Calculated properties

1. gaseous SiHCl, name: chlorosilylene: binary-encounter-Bethe (BEB) theory on G0W0 levels//ωB97X-D3(BJ) (remark: this method missed its lab check) maximum total EI cross section 7.64 Å²
2. solid Ti(C9H27Si4)(NMe2)3 (C9H27Si4 has SMILES C[Si](C)(C)[Si-]([Si](C)(C)C)[Si](C)(C)C), molecular crystal, space group R3c, 2 formula units per primitive cell, hypothetical packing copied from the Hf analogue: r2SCAN-D4//rev-vdW-DF2 (remark: the same calculation in rev-vdW-DF2 missed its lab check on differences between like compounds) magnitude of the static lattice energy (vibrations neglected) 120.5 kJ/mol, Δ_subH at 298 K 117.1 kJ/mol, van der Waals (D4) contribution to the static-lattice sublimation energy 83.9 kJ/mol
3. single In adatom at a densely packed step edge of Cu(100): r2SCAN+rVV10 adsorption energy difference between the foot of the step and the terrace (step minus terrace, negative if the step is favored) -0.402 eV
4. CuCl(110), reaction Cu* + Cl* + C2H6(g) → Cu vacancy + Cu(C2H5)(g) + HCl(g) at a top Cu atom (originally bonded to 3 Cl), 1.60 nm² cell: RPBE//r2SCAN+rVV10 (remark: r2SCAN+rVV10 missed its lab check on which materials etch; the whole slab distorted, so it may not be the real surface) energy change of the overall reaction per etched atom 2.91 eV